Calculated properties

ωB97M-V//ωB97X-D3(BJ) gives the gas-phase dissociation F2⁺ → F⁺ + F (parent molecule: fluorine) (remark: not checked against measurements) a dissociation energy at 0 K of 3.48 eV.
ωB97M-V//ωB97X-D3(BJ) predicts that gas-phase elimination of atomic fluorine from CF$_{3}$⁺ yielding CF$_{2}$⁺ (remark: not checked against measurements) has a dissociation energy at 0 K of 6.02 eV.
ωB97M-V//ωB97X-D3(BJ) predicts that the gas-phase dissociation Fe(C2Me2)(CO)3⁺ → Fe(CO)3⁺ + MeC≡CMe (C2Me2: 2-butyne) (remark: not checked against measurements; far from the other functionals; a ground state's spin is unsure) has a dissociation energy at 0 K of 1.61 eV.
ωB97M-V//ωB97X-D3(BJ) predicts that the gas-phase dissociation LaEtCl2⁺ → LaEtCl⁺ + Cl (remark: not checked against measurements) has a dissociation energy at 0 K of 3.04 eV.
ωB97M-V//ωB97X-D3(BJ) gives the gas-phase dissociation SiF(OSiH3)⁺ → SiF + SiH3O⁺ (rearranged) (remark: not checked against measurements) a dissociation energy at 0 K of 2.30 eV.
ωB97M-V//ωB97X-D3(BJ) predicts that the gas-phase dissociation SiMe2(OiPr)⁺ → SiMe(OiPr)⁺ + CH3 (remark: not checked against measurements) has a dissociation energy at 0 K of 4.14 eV.
ωB97M-V//ωB97X-D3(BJ) gives the gas-phase dissociation MoCpCl2⁺ → MoCl2⁺ + Cp (remark: not checked against measurements) a dissociation energy at 0 K of 5.14 eV.
ωB97M-V//ωB97X-D3(BJ) gives the gas-phase dissociation Y(SiH3)Cl2⁻ → YCl2⁻ + SiH3 (remark: not checked against measurements) a dissociation energy at 0 K of 2.44 eV.
ωB97M-V//ωB97X-D3(BJ) predicts that the gas-phase dissociation GaMe2(SiMe3)⁻ → GaMe2⁻ + SiMe3 (remark: not checked against measurements) has a dissociation energy at 0 K of 2.16 eV.
ωB97M-V//ωB97X-D3(BJ) gives the gas-phase dissociation Ru(CO)3(tBu-dad)⁻ → Ru(CO)3 + tBu-dad⁻ (tBu-dad: 1,4-di-tert-butyl-1,4-diazabutadiene) (remark: not checked against measurements) a dissociation energy at 0 K of 3.51 eV.
ωB97M-V//ωB97X-D3(BJ) gives the breakup of the free negative ion IrFCl₃⁻ into IrCl₃ and F⁻ fragments (remark: not checked against measurements) a dissociation energy at 0 K of 4.41 eV.
ωB97M-V//ωB97X-D3(BJ) predicts that the gas-phase dissociation n-Si4H10⁺ → SiH3SiH2SiH2SiH2⁺ (rearranged) + H (parent molecule: tetrasilane) (remark: not checked against measurements) has a dissociation energy at 0 K of 1.36 eV.
ωB97M-V//ωB97X-D3(BJ) predicts that the gas-phase dissociation GeHFCl⁻ → GeHF + Cl⁻ (remark: not checked against measurements) has a dissociation energy at 0 K of 1.80 eV.
ωB97M-V//ωB97X-D3(BJ) predicts that the gas-phase dissociation V(O)Me3⁺ (rearranged) → VMe3 + O⁺ (remark: not checked against measurements; unsure, as CCSD(T) disagrees) has a dissociation energy at 0 K of 12.69 eV.
ωB97M-V//ωB97X-D3(BJ) predicts that the gas-phase dissociation Pt(MeCp)Me3⁻ (rearranged) → Pt(MeCp)Me2 + CH3⁻ (remark: not checked against measurements) has a dissociation energy at 0 K of 2.40 eV.
ωB97M-V//ωB97X-D3(BJ) gives gas-phase elimination of atomic oxygen from MoOF$_{3}$⁺ yielding MoF$_{3}$⁺ (remark: not checked against measurements) a dissociation energy at 0 K of 6.10 eV.
ωB97M-V//ωB97X-D3(BJ) gives the breakup of the free negative ion WF$_{3}$⁻ into WF$_{2}$ and F⁻ fragments (remark: not checked against measurements; a ground state's spin is unsure) a dissociation energy at 0 K of 3.03 eV.
ωB97M-V//ωB97X-D3(BJ) gives the gas-phase dissociation CF3CH=CF2⁺ → CF3CCF2 + H⁺ (parent molecule: 1,1,3,3,3-pentafluoropropene) (remark: not checked against measurements) a dissociation energy at 0 K of 7.96 eV.
ωB97M-V//ωB97X-D3(BJ) gives the gas-phase dissociation Ta(CH2Ph)Cl4⁻ → TaCl4⁻ + CH2Ph (remark: not checked against measurements; a ground state's spin is unsure) a dissociation energy at 0 K of 2.43 eV.
ωB97M-V//ωB97X-D3(BJ) gives the gas-phase dissociation MoPhF5⁻ → MoF5⁻ + Ph (remark: not checked against measurements) a dissociation energy at 0 K of 1.94 eV.
ωB97M-V//ωB97X-D3(BJ) predicts that the gas-phase dissociation c-C4F8O⁻ (much stretched) → C4F7O⁻ (SMILES F[C]1OC(F)(F)C(F)(F)C1(F)F) + F (parent molecule: octafluorotetrahydrofuran) (remark: not checked against measurements) has a dissociation energy at 0 K of 3.01 eV.
ωB97M-V//ωB97X-D3(BJ) gives the gas-phase dissociation CoCp(CO)⁺ → Co(CO)⁺ + Cp (remark: not checked against measurements; unsure, as CCSD(T) disagrees; a ground state's spin is unsure) a dissociation energy at 0 K of 3.24 eV.
ωB97M-V//ωB97X-D3(BJ) predicts that the gas-phase dissociation In(OH)⁻ → In + OH⁻ (remark: not checked against measurements; more diffuse functions might bind the anion more) has a dissociation energy at 0 K of 2.32 eV.
ωB97M-V//ωB97X-D3(BJ) gives the gas-phase fragmentation [CHFBrI]⁻ (weakly associated fragments) → [CFBrI]⁻ + H (remark: not checked against measurements) a dissociation energy at 0 K of 2.96 eV.
ωB97M-V//ωB97X-D3(BJ) predicts that gas-phase elimination of atomic fluorine from CFClI⁺ yielding CClI⁺ (remark: not checked against measurements) has a dissociation energy at 0 K of 5.05 eV.
ωB97M-V//ωB97X-D3(BJ) predicts that the gas-phase dissociation PtO(OH)⁻ → PtO + OH⁻ (remark: not checked against measurements) has a dissociation energy at 0 K of 4.54 eV.
ωB97M-V//ωB97X-D3(BJ) gives the gas-phase dissociation SiH(OMe)2⁺ → SiH(OMe) + OCH3⁺ (rearranged) (remark: not checked against measurements) a dissociation energy at 0 K of 4.08 eV.
ωB97M-V//ωB97X-D3(BJ) predicts that the gas-phase dissociation TaCl(OMe)⁻ → TaCl⁻ + OCH3 (remark: not checked against measurements; a ground state's spin is unsure) has a dissociation energy at 0 K of 5.07 eV.
ωB97M-V//ωB97X-D3(BJ) gives the gas-phase dissociation ZrH3(SH)⁺ (rearranged) → ZrH3 + SH⁺ (remark: not checked against measurements) a dissociation energy at 0 K of 6.29 eV.
ωB97M-V//ωB97X-D3(BJ) predicts that the gas-phase dissociation HfF2(NMe2)⁺ → HfF2 + NMe2⁺ (remark: not checked against measurements; the spin-orbit correction may lower a closed shell slightly too much; a ground state's spin is unsure; the ion is taken intact, though it has a lower isomer) has a dissociation energy at 0 K of 5.81 eV.
ωB97M-V//ωB97X-D3(BJ) predicts that the gas-phase dissociation disilazane⁺ → SiH3NHSiH2⁺ + H (remark: not checked against measurements) has a dissociation energy at 0 K of 1.14 eV.
ωB97M-V//ωB97X-D3(BJ) gives the gas-phase dissociation Ti(NMe2)(OH)3⁻ → Ti(OH)3⁻ + NMe2 (remark: not checked against measurements) a dissociation energy at 0 K of 3.20 eV.